DFT results

* gas-phase reaction SiCl3(CH2CH2CH3) + HOSiH2OSiH2OH → SiCl2(CH2CH2CH3)(OSiH2OSiH2OH) + HCl, path: proton relay through the neighboring OH; second reactant: a molecular model of a pair of neighbouring silanols; surface modeled: silica: transition-state theory with Eckart tunneling on PBE0-D3(BJ)//ωB97X-D3(BJ) (remark: not checked against measurements; the direct proton transfer may be lower; part of the path wasn't followed, so the barrier may be higher) log10 of the rate constant in cm³ molecule⁻¹ s⁻¹ (100 °C, high-pressure limit) -25.1, log10 of the rate constant in cm³ molecule⁻¹ s⁻¹ (200 °C, high-pressure limit) -23.5, log10 of the rate constant in cm³ molecule⁻¹ s⁻¹ (300 °C, high-pressure limit) -22.4, log10 of the rate constant in cm³ molecule⁻¹ s⁻¹ (400 °C, high-pressure limit) -21.7
* aqueous [Co(C2H4NO2)2(H2O)2], octahedral, quartet, ligand bound by 2 amine N and 2 carboxyl O; ligand, in any protonation state: glycinate: ωB97M-V/SMD//B3LYP-D4 with no outer waters intrinsic atomic orbital charge on Co 1.38 e, mean intrinsic atomic orbital charge per glycinate ligand -0.76 e, mean intrinsic atomic orbital charge per water ligand 0.08 e, intrinsic atomic orbital charge on the most positive H 0.429 e, spin population on Co 2.77
* amorphous In-Ga-Zn-O (In:Ga:Zn = 5:1:6), H atom (neighbours Ga at 1.63 Å (which has 3 O), Zn at 1.72 Å (3 O); nearest O at 2.67 and 2.69 Å) at an O vacancy holding one H (charge +1; as H on metal; the missing O was bonded to 1 In, 1 Ga and 1 Zn; nearest metals Zn at 1.8 Å, Ga at 2.0 Å, In at 2.7 Å, Zn at 3.3 Å and Zn at 3.4 Å): r2SCAN (remark: such values missed their lab check, which had only other elements; a learned potential made the glass) quadrupole coupling C_Q of ²H 0.080 MHz, field-gradient asymmetry η 0.23
* 3C-SiC (F-43m), Cd on Si's site, charge +1, 3 unpaired electrons: HSE06 (remark: from a small supercell, whose images affect the defect strongly) distance from Cd to C (the 4 nearest C) 2.17 Å, stretching force constant between Cd and C (the 4 nearest C) 6.8 eV/Å²